compound; system; functional; remark; fixed lattice constant (a = a_monolayer) [angstrom]; interlayer binding energy per interface [meV/Å²]; ΔV (top vacuum − bottom vacuum) [mV]; vertical 2D polarization (up is positive) [pC/m]
stack of α-In2Se3-type In2S3 (fourfold side up), α-In2Se3-type In2S3 (fourfold side down) and α-In2Se3-type In2S3 (fourfold side up) (bottom to top) in AcBbA BcCaB CbAaC stacking; site letters run upward through the stack, cations lowercase and anions uppercase; rev-vdW-DF2; not checked against measurements; 3.891; 16.19; 1458.4; 12.913